First-principles data

germanium-I, Al–N complex (Al_Ge–N_Ge), at the measured lattice, charge -2, Cs symmetry, local vibrational mode: the 3rd highest of 5; DFT (r2SCAN) (remark: the cell may be too small); angle of the mode eigenvector to a ⟨100⟩ axis at the defect's aluminum atom 11 deg